DFT results

Ta2CuAu (P4mm) / r²SCAN / heat of formation: -0.03 eV/atom
Au2 Dy1 Si2 (#139) / r²SCAN / imaginary part of the interband dielectric function at 0.5 eV: 5.5 / imaginary part of the interband dielectric function at 0.75 eV: 26 / imaginary part of the interband dielectric function at 1 eV: 28 / imaginary part of the interband dielectric function at 1.25 eV: 27 / imaginary part of the interband dielectric function at 1.5 eV: 22 / imaginary part of the interband dielectric function at 2 eV: 16
Cu2 Ga1 Os1 Sc4 (#166) / r²SCAN / volume: 17.3 Å³/atom
In1 O3 Sc1 (#148) / GW (G0W0@r2SCAN) / theoretical E_gap: 5.27 eV
Mg2 Mn1 O6 W1 (#146) / r2SCAN+U / bulk modulus: 148 GPa
LaScSn (I4/mmm) / r²SCAN / La magnetic moment: 0.25 μ_B / Sc magnetic moment: 0.27 μ_B / Sn magnetic moment: -0.05 μ_B
Ni4 P4 Y3 (#71) / r²SCAN / yttrium 4d occupation number per atom: 2.3 / centroid of the occupied Y 4d PDOS (EF = 0): -3.15 eV / nickel 3d occupation number per atom: 8.9 / centroid of the occupied Ni 3d PDOS (EF = 0): -2.29 eV / phosphorus 3p occupation number per atom: 3.8 / centroid of the occupied P 3p PDOS (EF = 0): -4.54 eV
La2Cu4Al3Sn (P-4m2) / r²SCAN / spectral reflectance R(λ) at 450 nm: 51 % / spectral reflectance R(λ) at 550 nm: 53 % / spectral reflectance R(λ) at 633 nm: 51 % / spectral reflectance R(λ) at 650 nm: 51 %
Co1 Ga1 Mg1 (#47) / r²SCAN / CIE 1976 lightness: 78 / CIE a*: 1 / b*: 9 / C*: 9
La2Pd8Sb (Amm2) / r²SCAN / absorption cross section per unit volume of a small sphere in water from 400 to 700 nm: 17 μm²/μm³ / absorption cross section per unit volume of a small sphere in water from 700 to 1350 nm: 4.6 μm²/μm³
Tl2Ba3I8 (C2/m) / r2SCAN+rVV10 / principal EFG component Vzz at the Tl site: 5.50 ×10²¹ V/m² / electric field gradient asymmetry η at the thallium nucleus: 0.40
inverse weberite ZnFeF5·2H2O / r2SCAN+U / principal EFG component Vzz at the O site: -16.6 ×10²¹ V/m² / electric field gradient asymmetry η at the oxygen nucleus: 0.53 / absolute value of eQV_zz/h at the oxygen nucleus: 10.3 MHz / O NQR frequency ν_NQR (highest line): 2.94 MHz / principal EFG component Vzz at the H site: 3.75 ×10²¹ V/m² / electric field gradient asymmetry η at the hydrogen nucleus: 0.15
Ge3 Pt2 Y3 (#63) / r²SCAN / ⟨q_Bader⟩(Y): 1.73 e / ⟨q_Bader⟩(Pt): -1.57 e / ⟨q_Bader⟩(Ge): -0.68 e
B1 C4 Li1 O8 (#62) / r2SCAN shifted to the HSE06 gap / index of refraction along a at a wavelength of 589 nm: 1.67 / index of refraction for b-polarized light (589 nm): 1.50 / refractive index n in the crystallographic c direction at λ = 589 nm: 1.60
Fe2 Ni6 Pt1 (#12) / r²SCAN / net magnetization: 1.19 μB per atom
Ce2 Rb3 S6 Th1 (#12) / r2SCAN+rVV10 / volume: 29.2 Å³/atom
Co4 O8 Yb1 (#12) / r2SCAN+U / closest Co–O contact distance: 1.84 Å / closest Yb–O contact distance: 2.22 Å
Rb3Bi2Cl9 (P321) / r2SCAN+rVV10 / closest Bi–Cl contact distance: 2.58 Å / closest Rb–Cl contact distance: 3.32 Å
Cl1 F1 Li1 (#2) / r2SCAN+rVV10 / principal EFG component Vzz at the Li site: 0.27 ×10²¹ V/m² / electric field gradient asymmetry η at the lithium nucleus: 0.10 / absolute value of eQV_zz/h at the lithium nucleus: 0.265 MHz / Li NQR frequency ν_NQR (highest line): 0.133 MHz / principal EFG component Vzz at the Cl site: 54.0 ×10²¹ V/m² / electric field gradient asymmetry η at the chlorine nucleus: 0.02
Al3 Ga4 Zn2 (#156) / r²SCAN / volume: 16.6 Å³/atom
Ni9 Sn2 Zr1 (#123) / r²SCAN / imaginary part of the interband dielectric function at 0.5 eV: 39 / imaginary part of the interband dielectric function at 0.75 eV: 57 / imaginary part of the interband dielectric function at 1 eV: 65 / imaginary part of the interband dielectric function at 1.25 eV: 54 / imaginary part of the interband dielectric function at 1.5 eV: 49 / imaginary part of the interband dielectric function at 2 eV: 22
O4 P1 Pu1 (#14) / r²SCAN / Pugh ratio (K/G): 2.04 / compressional wave velocity: 5.08 km s⁻¹ / shear-wave speed cs: 2.77 km s⁻¹ / mean sound velocity vm: 3.09 km s⁻¹ / characteristic Debye temperature Θ: 398 K / minimum phonon thermal conductivity: 1.1 W/m·K
Sc2PdPt (P4/mmm) / r²SCAN / bulk modulus: 137 GPa
Cl4 F2 Ta1 Tl2 (#12) / r2SCAN+rVV10 / magnitude of the Ta spin magnetic moment with spin-orbit coupling: 0.32 μ_B
LaFe4Ge6 (I-42m) / r²SCAN / maximum spin moment within an atomic sphere: 1.63 μ_B / stabilization energy of the best altermagnetic state over the best competing magnetic state: -13 meV per magnetic atom
I1 Mg1 Na1 Te1 (#156) / r2SCAN+rVV10 / closest Mg–I contact distance: 2.74 Å / closest Mg–Te contact distance: 2.80 Å / closest Na–I contact distance: 3.12 Å
Co2Si3 (P-3m1) / r²SCAN / PDOS(EF) of cobalt 3d orbitals per eV per atom of Co: 0.53 / PDOS(EF) of silicon 3p orbitals per eV per atom of Si: 0.12
I6 O18 Rb3 Y1 (#2) / r²SCAN / average volume of rubidium atoms by Bader partitioning: 26.2 Å³ / average volume of yttrium atoms by Bader partitioning: 12.7 Å³ / average volume of iodine atoms by Bader partitioning: 16.5 Å³ / average volume of oxygen atoms by Bader partitioning: 17.1 Å³
K1 Na3 O6 Se2 (#147) / r²SCAN / principal EFG component Vzz at the O site: 13.7 ×10²¹ V/m² / electric field gradient asymmetry η at the oxygen nucleus: 0.05 / absolute value of eQV_zz/h at the oxygen nucleus: 8.48 MHz / O NQR frequency ν_NQR (highest line): 2.54 MHz
Nb1 Sc1 W4 (#216) / r²SCAN / DOS at the Fermi level: 0.34 per eV per atom
C16H17NO (#7) / r2SCAN+rVV10 / nitrogen 2p occupation number per atom: 3.7 / nitrogen 2p band centre (filled states only, valence band top at zero): -5.62 eV
Am4 O14 Ti1 Zr3 (#166) / r²SCAN / closest Ti–O contact distance: 1.98 Å / closest Zr–O contact distance: 2.09 Å / closest Am–O contact distance: 2.28 Å